We ran r²SCAN on the (110) Sc3Te2Se2 surface (C2/m) (slab thickness = 7.4 Å) and found that its ⟨dNN⟩ is 2.675 Å, its film thickness (nucleus to nucleus) is 6.483 Å and its smallest interatomic separation is 2.602 Å.

When the (100) surface of BaGa2Si2 (Cmcm) (6.4 Å film) is calculated with r²SCAN, the ⟨dNN⟩ is 2.610 Å, the film thickness (nucleus to nucleus) is 4.574 Å and the smallest interatomic separation is 2.400 Å.

We ran r²SCAN on the (100) Sc3GeN surface (P4/mbm) (slab thickness = 9.1 Å) and found that its ⟨dNN⟩ is 2.282 Å, its film thickness (nucleus to nucleus) is 8.464 Å and its smallest interatomic separation is 2.040 Å.

When the (100) surface of YSc2N3 (P4/nmm) (9.8 Å film) is calculated with r²SCAN, the ⟨dNN⟩ is 2.175 Å, the film thickness (nucleus to nucleus) is 8.383 Å and the smallest interatomic separation is 2.076 Å.

When the (10-10) Sc3RuRh2Ga3 surface (P-62m) (slab thickness = 18.9 Å) is calculated with r²SCAN, the ⟨dNN⟩ is 2.637 Å, the film thickness (nucleus to nucleus) is 17.09 Å and the smallest interatomic separation is 2.579 Å.

When the (110) Mn3Au4 surface (I4/mmm) (slab thickness = 9.3 Å) is calculated with GGA-PBEsol (remark: not the ground state), the ⟨dNN⟩ is 2.671 Å, the film thickness (nucleus to nucleus) is 7.297 Å and the smallest interatomic separation is 2.634 Å.

When the (100) surface of Zn2Sn2GeO8 (C2/m) (10.4 Å film) is calculated with GGA-PBEsol, the ⟨dNN⟩ is 1.939 Å, the film thickness (nucleus to nucleus) is 8.716 Å and the smallest interatomic separation is 1.873 Å.

We ran GGA-PBEsol on the (010) Si5CGe4 surface (Cm) (slab thickness = 7.5 Å) and found that its ⟨dNN⟩ is 2.174 Å, its film thickness (nucleus to nucleus) is 6.776 Å and its smallest interatomic separation is 1.822 Å.

We ran HSE06 on the (010) VGaO3 surface (Cmcm) (slab thickness = 6.0 Å) (remark: not the ground state) and found that its ⟨dNN⟩ is 1.837 Å, its film thickness (nucleus to nucleus) is 4.235 Å and its smallest interatomic separation is 1.796 Å.

When a film, in (110) orientation, of Sr2MgAu (thickness ≈ 8 Å, indices referred to the ordered cell, Cu substituted for the outermost Au) is calculated with GGA-PBEsol, the ⟨dNN⟩ is 3.220 Å, the vertical distance between the top and bottom atoms is 5.419 Å and the substituent–host NN distance in the slab is 3.022 Å.

When the (010) IrBiP surface (P2_1/c) (slab thickness = 9.4 Å) is calculated with r²SCAN, the ⟨dNN⟩ is 2.414 Å, the film thickness (nucleus to nucleus) is 8.176 Å and the smallest interatomic separation is 2.223 Å.

We ran r²SCAN on the (100) Ca3Pd2 surface (P4/mbm) (slab thickness = 15.4 Å) and found that its ⟨dNN⟩ is 2.865 Å, its film thickness (nucleus to nucleus) is 14.18 Å and its smallest interatomic separation is 2.692 Å.

We ran r²SCAN on the (100) SrAuCuGe2 surface (I-4m2) (slab thickness = 4.3 Å) and found that its ⟨dNN⟩ is 2.603 Å, its film thickness (nucleus to nucleus) is 2.575 Å and its smallest interatomic separation is 2.488 Å.

When the (001) BaPd4Ge4 surface (I4/m) (slab thickness = 7.2 Å) is calculated with r²SCAN, the ⟨dNN⟩ is 2.554 Å, the film thickness (nucleus to nucleus) is 5.183 Å and the smallest interatomic separation is 2.412 Å.

When the (010) surface of FrPbBi (Imm2) (10.8 Å film) is calculated with HSE06, the ⟨dNN⟩ is 3.423 Å, the film thickness (nucleus to nucleus) is 10.61 Å and the smallest interatomic separation is 3.016 Å.

We ran HSE06 on the (11-20) surface of CaPb2Te3 (P-3m1) (11.3 Å film) and found that its ⟨dNN⟩ is 3.114 Å, its film thickness (nucleus to nucleus) is 9.285 Å and its smallest interatomic separation is 3.055 Å.

When the (11-20) surface of Rh3NiAl6 (P3m1) (6.2 Å film) is calculated with r²SCAN, the ⟨dNN⟩ is 2.469 Å, the film thickness (nucleus to nucleus) is 4.127 Å and the smallest interatomic separation is 2.394 Å.

We ran r²SCAN on the (001) surface of RuZnO4 (P2/c) (7.5 Å film) and found that its ⟨dNN⟩ is 1.823 Å, its film thickness (nucleus to nucleus) is 7.531 Å and its smallest interatomic separation is 1.693 Å.

When the (110) Mg3Sc4Hf surface (P4/mmm) (slab thickness = 11.4 Å) is calculated with r²SCAN, the ⟨dNN⟩ is 3.093 Å, the film thickness (nucleus to nucleus) is 9.121 Å and the smallest interatomic separation is 2.929 Å.

We ran r²SCAN on the (110) surface of Fe2Ni3Cu (P4/mmm) (10.5 Å film) and found that its ⟨dNN⟩ is 2.451 Å, its film thickness (nucleus to nucleus) is 9.021 Å and its smallest interatomic separation is 2.408 Å.

When a film, in (110) orientation, of Ta3Ag2 (approximately 7 Å thick, with Cd on the outermost Ag sites) is calculated with GGA-PBEsol, the ⟨dNN⟩ is 2.740 Å, the vertical distance between the top and bottom atoms is 5.376 Å and the substituent–host NN distance in the slab is 2.932 Å.

When the (11-20) Ru2Rh2Co3 surface (R3m) (slab thickness = 6.5 Å) is calculated with r²SCAN (remark: doubtful), the ⟨dNN⟩ is 2.451 Å, the film thickness (nucleus to nucleus) is 5.172 Å and the smallest interatomic separation is 2.308 Å.

When the (110) Ba3Au2Ge4 surface (C2/m) (slab thickness = 8.3 Å) is calculated with r²SCAN, the ⟨dNN⟩ is 2.728 Å, the film thickness (nucleus to nucleus) is 6.837 Å and the smallest interatomic separation is 2.386 Å.

When the (001) surface of Ti4Mo3 (C2/m) (10.4 Å film) is calculated with r²SCAN, the ⟨dNN⟩ is 2.600 Å, the film thickness (nucleus to nucleus) is 9.036 Å and the smallest interatomic separation is 2.430 Å.

When a film, in (110) orientation, of BaPdS2 (approximately 11 Å thick, with Ca on the outermost Ba sites) is calculated with GGA-PBEsol, the ⟨dNN⟩ is 2.489 Å, the vertical distance between the top and bottom atoms is 9.299 Å and the substituent–host NN distance in the slab is 2.736 Å.

We ran r²SCAN on the (110) surface of Pd3Te2 (Cmcm) (7.4 Å film) and found that its ⟨dNN⟩ is 2.615 Å, its film thickness (nucleus to nucleus) is 6.114 Å and its smallest interatomic separation is 2.562 Å.

We ran GGA-PBEsol on a (100) film of Rh4NiZn (about 13 Å thick (on the ordered crystal's own axes), with Pt for the outermost Ni) and found that its ⟨dNN⟩ is 2.592 Å, its vertical distance between the top and bottom atoms is 11.22 Å and its substituent–host NN distance in the slab is 2.639 Å.

We ran GGA-PBEsol on a film, in (010) orientation, of Sc3Sb2Te (~12 Å thick ({110} of the parent cubic lattice), outermost Sb replaced by Bi) and found that its ⟨dNN⟩ is 2.867 Å, its vertical distance between the top and bottom atoms is 10.94 Å and its substituent–host NN distance in the slab is 2.963 Å.

We ran r2SCAN+D3(BJ) on an atomically thin sheet of Pt4S2Se3Te3 (Cm) (2 monolayers) and found that its ⟨dNN⟩ is 2.510 Å, its vertical distance between the top and bottom atoms is 18.61 Å and its average spacing between adjacent layers is 10.55 Å.

When a film, in (10-10) orientation, of Ag5Al (approximately 9 Å in thickness, {11-20}-oriented in the parent hexagonal frame, gold in place of the outermost silver) is calculated with GGA-PBEsol, the ⟨dNN⟩ is 2.681 Å, the vertical distance between the top and bottom atoms is 6.954 Å and the substituent–host NN distance in the slab is 2.591 Å.

When the (10-10) Pt3Cu2 surface (P-3m1) (slab thickness = 4.7 Å) is calculated with r²SCAN, the ⟨dNN⟩ is 2.519 Å, the film thickness (nucleus to nucleus) is 4.136 Å and the smallest interatomic separation is 2.482 Å.

We ran GGA-PBEsol on the (101) Ba2Ag6As5 surface (I4/mmm) (slab thickness = 13.4 Å) and found that its ⟨dNN⟩ is 2.706 Å, its film thickness (nucleus to nucleus) is 13.03 Å and its smallest interatomic separation is 2.472 Å.